Computed values

Crystal; Space group; Theory; Result
C2 Co1 La1; No. 76; r²SCAN; "principal EFG component Vzz at the La site 6.32 ×10²¹ V/m²; η of the EFG at La 0.13; absolute value of eQV_zz/h at the lanthanum nucleus 31.5 MHz; frequency of the uppermost La NQR line 6.73 MHz; principal EFG component Vzz at the Co site -4.78 ×10²¹ V/m²; η of the EFG at Co 0.51"
Al3 Ca3 Mn1 Si2; No. 189; r²SCAN; "principal EFG component Vzz at the Si site -4.28 ×10²¹ V/m²; η of the EFG at Si 0.00"
C1 In1 Ni2 Ru1; No. 123; r²SCAN; "principal EFG component Vzz at the Ni site -3.19 ×10²¹ V/m²; η of the EFG at Ni 0.39; absolute value of eQV_zz/h at the nickel nucleus 12.5 MHz; frequency of the uppermost Ni NQR line 6.40 MHz; principal EFG component Vzz at the Ru site -7.13 ×10²¹ V/m²; η of the EFG at Ru 0.00"
Ag1 Ba1 Pt1; No. 187; r²SCAN; "principal EFG component Vzz at the Ba site -5.85 ×10²¹ V/m²; η of the EFG at Ba 0.00; absolute value of eQV_zz/h at the barium nucleus 33.4 MHz; frequency of the uppermost Ba NQR line 16.7 MHz; principal EFG component Vzz at the Ag site 14.4 ×10²¹ V/m²; η of the EFG at Ag 0.00"
Cl7 Cs3 Sb1; No. 127; r²SCAN+rVV10; "principal EFG component Vzz at the Sb site -2.66 ×10²¹ V/m²; η of the EFG at Sb 0.38; absolute value of eQV_zz/h at the antimony nucleus 34.9 MHz; frequency of the uppermost Sb NQR line 10.2 MHz"
Ge1 Mn1 Zr1; No. 62; r²SCAN; "principal EFG component Vzz at the Zr site 2.02 ×10²¹ V/m²; η of the EFG at Zr 0.68; absolute value of eQV_zz/h at the zirconium nucleus 8.61 MHz; frequency of the uppermost Zr NQR line 2.40 MHz; principal EFG component Vzz at the Mn site 1.42 ×10²¹ V/m²; η of the EFG at Mn 0.65"
Bi6 Ir1 Ru1; No. 12; r²SCAN+rVV10; "principal EFG component Vzz at the Ru site 2.59 ×10²¹ V/m²; η of the EFG at Ru 0.28; absolute value of eQV_zz/h at the ruthenium nucleus 28.8 MHz; frequency of the uppermost Ru NQR line 8.50 MHz"
Cu1 P1 Zn1; No. 5; r²SCAN; "principal EFG component Vzz at the Cu site 4.65 ×10²¹ V/m²; η of the EFG at Cu 0.54; absolute value of eQV_zz/h at the copper nucleus 24.8 MHz; frequency of the uppermost Cu NQR line 13.0 MHz; principal EFG component Vzz at the Zn site -3.81 ×10²¹ V/m²; η of the EFG at Zn 0.44"
Al5 Li1 Y6; No. 65; r²SCAN; principal EFG component Vzz at the Li site 0.02 ×10²¹ V/m²
AgVP2S6; P2/c; r²SCAN+rVV10; "principal EFG component Vzz at the P site 2.70 ×10²¹ V/m²; η of the EFG at P 0.88"
Mn1 S5 Sr2 U1; No. 36; r²SCAN; "principal EFG component Vzz at the Mn site 6.07 ×10²¹ V/m²; η of the EFG at Mn 0.50; absolute value of eQV_zz/h at the manganese nucleus 48.4 MHz; frequency of the uppermost Mn NQR line 13.9 MHz"
Cl6 Rb1 Tl1 Zn2; No. 15; r²SCAN+rVV10; "principal EFG component Vzz at the Zn site -5.26 ×10²¹ V/m²; η of the EFG at Zn 0.40; absolute value of eQV_zz/h at the zinc nucleus 15.5 MHz; frequency of the uppermost Zn NQR line 4.52 MHz"
CaMnCoSi2; I-4m2; r²SCAN; "principal EFG component Vzz at the Si site -2.64 ×10²¹ V/m²; η of the EFG at Si 0.98"
Cl8 Co1 Na6; No. 166; r²SCAN+U; "principal EFG component Vzz at the Co site 8.06 ×10²¹ V/m²; η of the EFG at Co 0.00; absolute value of eQV_zz/h at the cobalt nucleus 81.9 MHz; frequency of the uppermost Co NQR line 17.5 MHz"
Bi1 Sn1 Ti4; No. 12; r²SCAN; "principal EFG component Vzz at the Sn site -4.99 ×10²¹ V/m²; η of the EFG at Sn 0.29; principal EFG component Vzz at the Bi site 7.66 ×10²¹ V/m²; η of the EFG at Bi 0.13; absolute value of eQV_zz/h at the bismuth nucleus 78.2 MHz; frequency of the uppermost Bi NQR line 13.0 MHz"
Al3 Ru4 Zr1; No. 123; r²SCAN; "principal EFG component Vzz at the Zr site 1.04 ×10²¹ V/m²; η of the EFG at Zr 0.00; absolute value of eQV_zz/h at the zirconium nucleus 4.41 MHz; frequency of the uppermost Zr NQR line 1.32 MHz; principal EFG component Vzz at the Ru site -0.75 ×10²¹ V/m²; η of the EFG at Ru 0.57"
Be1 Ge1 Zr1; No. 194; r²SCAN; "principal EFG component Vzz at the Zr site -0.15 ×10²¹ V/m²; η of the EFG at Zr 0.00; absolute value of eQV_zz/h at the zirconium nucleus 0.627 MHz; frequency of the uppermost Zr NQR line 0.188 MHz; principal EFG component Vzz at the Be site -0.09 ×10²¹ V/m²; η of the EFG at Be 0.00"
Au2 Ba1 Zn6; No. 123; r²SCAN; "principal EFG component Vzz at the Ba site 4.36 ×10²¹ V/m²; η of the EFG at Ba 0.00; absolute value of eQV_zz/h at the barium nucleus 24.9 MHz; frequency of the uppermost Ba NQR line 12.4 MHz"
As4 Hf2 Ni4 Ti1; No. 6; r²SCAN; "principal EFG component Vzz at the Ti site -1.80 ×10²¹ V/m²; η of the EFG at Ti 0.86; absolute value of eQV_zz/h at the titanium nucleus 10.8 MHz; frequency of the uppermost Ti NQR line 2.12 MHz"
Mn1 Ni1 P2; No. 26; r²SCAN; "principal EFG component Vzz at the Mn site -3.52 ×10²¹ V/m²; η of the EFG at Mn 0.32; absolute value of eQV_zz/h at the manganese nucleus 28.1 MHz; frequency of the uppermost Mn NQR line 8.25 MHz; principal EFG component Vzz at the Ni site -1.13 ×10²¹ V/m²; η of the EFG at Ni 0.40"
Cl2 Se2 U1; No. 12; r²SCAN+rVV10; "principal EFG component Vzz at the Cl site -4.42 ×10²¹ V/m²; η of the EFG at Cl 0.90; absolute value of eQV_zz/h at the chlorine nucleus 8.72 MHz; frequency of the uppermost Cl NQR line 4.91 MHz"
Cu2 In9 Y3; No. 71; r²SCAN; "principal EFG component Vzz at the Cu site -0.32 ×10²¹ V/m²; η of the EFG at Cu 0.80; absolute value of eQV_zz/h at the copper nucleus 1.70 MHz; frequency of the uppermost Cu NQR line 0.936 MHz"
HgSO4·3H2O; No. 9; r²SCAN+rVV10; "principal EFG component Vzz at the S site -0.76 ×10²¹ V/m²; η of the EFG at S 0.85; absolute value of eQV_zz/h at the sulfur nucleus 1.28 MHz; frequency of the uppermost S NQR line 0.711 MHz"
Ag4 Mg1 Sc5; No. 123; r²SCAN; "principal EFG component Vzz at the Mg site 0.27 ×10²¹ V/m²; η of the EFG at Mg 0.00; absolute value of eQV_zz/h at the magnesium nucleus 1.29 MHz; frequency of the uppermost Mg NQR line 0.387 MHz"
Fe1 Ga3 Ge2 Zr3; No. 189; r²SCAN; "principal EFG component Vzz at the Ga site -8.87 ×10²¹ V/m²; η of the EFG at Ga 0.13; absolute value of eQV_zz/h at the gallium nucleus 36.7 MHz; frequency of the uppermost Ga NQR line 18.4 MHz; principal EFG component Vzz at the Ge site -7.50 ×10²¹ V/m²; η of the EFG at Ge 0.00"
Cs2RbInBi2; Ibam; r²SCAN+rVV10; "principal EFG component Vzz at the Bi site -61.6 ×10²¹ V/m²; η of the EFG at Bi 0.11; absolute value of eQV_zz/h at the bismuth nucleus 628 MHz; frequency of the uppermost Bi NQR line 105 MHz"
Ag1 Ca1 Mg2; No. 63; r²SCAN; "principal EFG component Vzz at the Ca site 1.64 ×10²¹ V/m²; η of the EFG at Ca 0.40; absolute value of eQV_zz/h at the calcium nucleus 1.62 MHz; frequency of the uppermost Ca NQR line 0.341 MHz; principal EFG component Vzz at the Mg site -0.75 ×10²¹ V/m²; η of the EFG at Mg 0.62"
NaAuO; I4/mmm; r²SCAN; "principal EFG component Vzz at the Na site -1.53 ×10²¹ V/m²; η of the EFG at Na 0.48; absolute value of eQV_zz/h at the sodium nucleus 3.86 MHz; frequency of the uppermost Na NQR line 2.00 MHz; principal EFG component Vzz at the O site -11.1 ×10²¹ V/m²; η of the EFG at O 0.27"
Mo1 O4 Ra1; No. 88; r²SCAN; "principal EFG component Vzz at the Ra site -14.3 ×10²¹ V/m²; η of the EFG at Ra 0.00; principal EFG component Vzz at the Mo site 3.24 ×10²¹ V/m²; η of the EFG at Mo 0.00; absolute value of eQV_zz/h at the molybdenum nucleus 1.73 MHz; frequency of the uppermost Mo NQR line 0.518 MHz"
Au4 Zn2 Zr3; No. 12; r²SCAN; "principal EFG component Vzz at the Zn site 6.83 ×10²¹ V/m²; η of the EFG at Zn 0.07; absolute value of eQV_zz/h at the zinc nucleus 20.2 MHz; frequency of the uppermost Zn NQR line 6.04 MHz"
Cr2GaN; P63/mmc; r²SCAN; "principal EFG component Vzz at the Cr site -0.42 ×10²¹ V/m²; η of the EFG at Cr 0.37; absolute value of eQV_zz/h at the chromium nucleus 1.52 MHz; frequency of the uppermost Cr NQR line 0.777 MHz; principal EFG component Vzz at the Ga site -12.1 ×10²¹ V/m²; η of the EFG at Ga 0.11"
Ca2Pd4AgSn3; P-4m2; r²SCAN; "principal EFG component Vzz at the Ca site 0.96 ×10²¹ V/m²; η of the EFG at Ca 0.17; absolute value of eQV_zz/h at the calcium nucleus 0.951 MHz; frequency of the uppermost Ca NQR line 0.203 MHz; principal EFG component Vzz at the Ag site 1.97 ×10²¹ V/m²; η of the EFG at Ag 0.00"